Computed values

With r2SCAN, we obtain for the (001) facet of hafnium dodecaboride (HfB12) in Fm-3m, No. 225 (7.3-Å-thick slab) (remark: doubtful) a work function of 5.51 eV.